Computed values

According to vdW-DF, BaYCuNiO5 in P4mm has a density of states within about 0.2 eV of the Fermi energy of 0.415 states/eV per atom. At the r²SCAN level, ScBN₂ in Pmma shows a directionally averaged hole effective mass (harmonic mean) of 0.597 m_e. At the PET-OMat-S (machine-learned potential) level, Zr₃Ga₃Al₂ in Pmmm (+0.75% biaxial strain in the (100) plane) shows a volume of 18.6 Å3/atom. According to MS-PBEl, NbVB₂ in P-1 (remark: doubtful: it includes the strain energy of another functional's geometry) has an E_f of -0.77 eV per atom. At the rev-vdW-DF2 level, As₄Se₂S₃ in C2/c (-1.2% uniaxial strain along [100]) shows a directionally averaged hole effective mass (harmonic mean) of 0.338 m_e, a median photon energy hν for optical transitions of 3.048 eV, an E_strained − E_unstrained of 0.752 meV atom⁻¹ and a σ_uniaxial (tensile > 0) of -0.764 GPa. According to HSE, KNaCu₂S₂ in Pnnm has a computed band gap of 1.42 eV. At the BLYP+D3(BJ) level, Mg₃SSeTe in Imm2 (remark: doubtful) shows a directionally averaged hole effective mass (harmonic mean) of 0.749 m_e. At the MACE-MPA-0 (machine-learned potential) level, MgGa₂O₄ in Cmce shows a B_0 of 118 GPa. Experiment gives MgGa2O4 (spinel, Fd-3m) a bulk modulus of 192 GPa (single crystal, 298 K, derived from measured elastic stiffnesses). According to r²SCAN, La₆Co₂Pd in P-31c has an E_f of -0.14 eV per atom. At the LDA level, Li₂TiN₂ in P-3m1 shows a volume of 8.4 Å3/atom. At the WC level, HfSi₄C₄Sn in Cm (remark: doubtful: it includes the strain energy of another functional's geometry) shows an E_f of 0.18 eV per atom. At the revTPSS level, Zr₃Pt₂Si₄ in C2/m (-0.75% biaxial strain in the (010) plane) shows a density of states within about 0.2 eV of the Fermi energy of 0.292 states/eV per atom, an E_strained − E_unstrained of 1.449 meV atom⁻¹ and a half-trace of the in-plane stress tensor (compression negative) of -1.956 GPa. According to GGA-PBEsol, ScMnGe in I4/mmm has a density of states within about 0.2 eV of the Fermi energy of 0.889 states/eV per atom, a degree of spin polarisation around E_F of -32.03 %, a G_VRH of 67.41 GPa, a Young's modulus (Voigt–Reuss–Hill average) of 169.1 GPa, a largest atomic spin magnetic moment of 1.887 μB and a relative energy vs. the P-62m polymorph of 30.85 meV atom⁻¹. At the HSE level, Mn₄CuTe₈ in F-43m shows an E_f of -0.36 eV per atom. According to r²SCAN, PtPd₅As in P4/mmm (-1.5% biaxial strain in the (001) plane) has a lattice constant a of 3.900 Å, a unit-cell parameter c of 7.145 Å, a mass per unit volume of 12.26 g cm⁻³, an average nearest-neighbour interatomic distance of 2.555 Å, a shortest As–neighbor distance in the first coordination shell of 2.474 Å and a maximum first-shell As–neighbour separation r_max of 2.474 Å. According to rVV10, N in P42/mnm has an effective mass of electrons of 1.28 m_e.